Simulation summary

HSE predicts that a defect pair of Mg replacing Al and Cu at an interstitial site in α-Al₂O₃ (most stable configuration of each charge state) (remark: not checked against measurements) has a relaxation volume (charge 0) of 13.5 Å³, a slope of the formation energy with tensile biaxial strain in the (001) plane (charge 0) of -228 meV/% and a slope of the formation energy with tensile strain under uniaxial stress along [100] (charge 0) of -80 meV/%.
DD-r²SCAN predicts that a defect pair of W replacing Hf and Y replacing Hf in m-HfO₂ (most stable configuration of each charge state) (remark: not checked against measurements) has a relaxation volume (charge +1, Fermi level at the valence band top) of 0.3 Å³, a relaxation volume (charge +1, Fermi level at the conduction band bottom) of 1.5 Å³, a slope of the formation energy with tensile biaxial strain in the (001) plane (charge +1, Fermi level at the valence band top) of -8 meV/% and a slope of the formation energy with tensile strain under uniaxial stress along [100] (charge +1, Fermi level at the valence band top) of 27 meV/%.
r²SCAN predicts that a defect pair of Ti replacing Si and the C vacancy in 4H-SiC (P6₃mc, hexagonal) (most stable configuration of each charge state) (remark: not checked against measurements) has a relaxation volume (charge +2, Fermi level at the valence band top) of 1.8 Å³, a relaxation volume (charge +2, Fermi level at the conduction band bottom) of 2.5 Å³, a slope of the formation energy with tensile biaxial strain in the (001) plane (charge +2, Fermi level at the valence band top) of -160 meV/%, a slope of the formation energy with tensile strain under uniaxial stress along [100] (charge +2, Fermi level at the valence band top, minimum over orientations) of -81 meV/% and a slope of the formation energy with tensile strain under uniaxial stress along [100] (charge +2, Fermi level at the valence band top, maximum over orientations) of -31 meV/%.